Computed values

- bare Ir(111), surface Ir atom (bonded to 9 Ir, and to Mo of the adsorbate; 0.1 Å above the adsorbate-free surface's top heavy atom) beside the adsorbed product of the step MoCl5 → MoCl4* + Cl*, coverage 0.98 per nm²: r2SCAN ΔSCF on r2SCAN+rVV10 geometries (remark: its lab check passed, but had no case like this; the product may have lower forms) EB(Ir 4f7/2) (EF = 0, calibrated to one experimental line) 60.87 eV, iridium 4f7/2 core-electron binding energy shift (ΔCEBE) from the same level in the substrate 0.06 eV, initial-state term of ΔEB(Ir 4f7/2) relative to the substrate line -0.13 eV, final-state relaxation term in BE(Ir 4f7/2) − BE(substrate Ir 4f7/2) 0.19 eV